GGA-PBEsol run on α-cristobalite SiO2(101) with 4.9 single silanols per nm², band of the O-H stretch of weakly hydrogen-bonded OH bonded to Si (4 modes per cell) at the reacting site after the step O-H* + MoOCl4 → O-MoOCl3* + HCl, 1.6 nm² cell (remark: the product may have lower forms) finished: mean bond distance of the stretching bonds = 0.977 angstrom